Calculated properties

According to vdW-DF-cx, W3MoTe8 (P-6m2) has an electron effective mass of 0.46 electron masses.

According to r2SCAN+rVV10, GeBiSb3Te7 (P3m1) has an electron effective mass of 0.20 electron masses.

According to LDA, cinnabar-type mercury(II) oxide (P3121) has an electron effective mass of 1.69 electron masses.

According to LDA, dilead molybdate (C2/m) (-1% uniaxial strain parallel to [010]) has an electron effective mass of 1.04 electron masses.

According to PBE+SOC, lead metasilicate (Pm-3m) (+1.6% (111) biaxial strain) has an electron effective mass of 0.26 electron masses.

At the GGA-PBE level, Ba2SrZr2Nb2O12 (R-3m) (remark: doubtful: the result may have an error that comes from the set-up or the analysis) shows an electron effective mass of 0.60 electron masses.

According to GGA-PBE, SrPbF4 (R-3m) (-2% (0001) biaxial strain) has an electron effective mass of 0.61 electron masses.

At the r²SCAN level, Hf3TiO8 (Cmmm) shows an electron effective mass of 1.51 electron masses.

According to r²SCAN, Sr2HfTiO6 (Amm2) (initial space group Amm2) (remark: doubtful) has an electron effective mass of 2.87 electron masses.

According to LDA, Pb2Nb2O7 (Fd-3m) (-1.6% biaxial strain in the (001) plane) has an electron effective mass of 0.90 electron masses.

According to r2SCAN+rVV10, Sc4InAl2GaN8 (P2/m) (-1% uniaxial strain along [010]) has an electron effective mass of 0.31 electron masses.

At the GGA-PBEsol level, In2Ga2AlN5 (Imm2) (under biaxial strain of +2% in the (001) plane, other dimensions fixed) shows an electron effective mass of 0.10 electron masses.

At the PBE+D4 level, CdMgSSe (P3m1) (+0.5% uniaxial strain parallel to [1-100]) shows an electron effective mass of 0.16 electron masses.

At the GGA-PBE level, lanthanum scandate (P3m1) shows an electron effective mass of 1.04 electron masses.

At the revPBE level, PbSrHf2O6 (I-42m) (remark: doubtful) shows an electron effective mass of 0.47 electron masses.

According to PBE+D3(BJ), antimony sulfoiodide (Pnma) has an electron effective mass of 0.33 electron masses.

According to GGA-PBEsol, YSc2In3N6 (C2/m) (-0.8% uniaxial strain parallel to [010]) (remark: doubtful: the gap is so narrow that the bands may be inverted) has an electron effective mass of 0.08 electron masses.

At the LDA level, LaYAl2O6 (I-42m) shows an electron effective mass of 0.64 electron masses.

At the GGA-PBEsol level, Ga5InN6 (R3) shows an electron effective mass of 0.14 electron masses.

At the GGA-PBE level, magnesium sulfide (P63mc) (-1% uniaxial strain parallel to [1-100]) shows an electron effective mass of 0.26 electron masses.

According to GGA-PBE, titanium dioxide-B (+3.6% uniaxial strain parallel to [010]) has an electron effective mass of 2.64 electron masses. Experimentally, unstrained TiO2 (anatase, I41/amd) has an electron mass of 1 m_e (approximate).

At the GGA-PBEsol level, rock-salt RbBr (Fm-3m) (-1% biaxial strain in the (001) plane) shows an electron effective mass of 0.36 electron masses.

According to AM05, SnSi5Ge6 (Pmm2) (remark: doubtful: the gap is so narrow that the bands may be inverted) has an electron effective mass of 0.27 electron masses.

At the GLLB-SC level, GaAlN2 (P3m1) shows an electron effective mass of 0.27 electron masses.

According to GGA-PBE, LaPb2TaO6 (C2/m) has an electron effective mass of 0.36 electron masses.

At the GGA-PBEsol level, HfSiC2 (P63mc) shows an electron effective mass of 0.30 electron masses.

At the GGA-PBE level, Zn5S4Se (R3m) shows an electron effective mass of 0.15 electron masses.

According to GGA-PBEsol, rhombohedral Ba2BiTaO6 has an electron effective mass of 0.47 electron masses.

According to LDA, GeBi3SbS7 (P3m1) has an electron effective mass of 0.21 electron masses.

According to GGA-PBEsol, La2Lu2N3F3 (Pm) has an electron effective mass of 0.73 electron masses.

At the RPBE level, Sc2Y3In3O12 (R3) shows an electron effective mass of 0.42 electron masses.

According to GFN1-xTB (tight binding), an isolated sheet of WMoS4 has an electron effective mass of 0.49 electron masses.